Calculated properties

Calculations on ordered Cs$_{0.5}$Li$_{0.5}$Se (P6$_{3}$/mmc, #194) with PBE+D4 (remark: doubtful: it includes the strain energy of another functional's geometry) yield a ΔH$_{f}$ of -0.6 eV per atom.
Calculations on SnFeBa2O6 (Pmmm, #47) with r2SCAN (remark: doubtful: it includes the strain energy of another functional's geometry) yield a ΔH$_{f}$ of -2.3 eV per atom.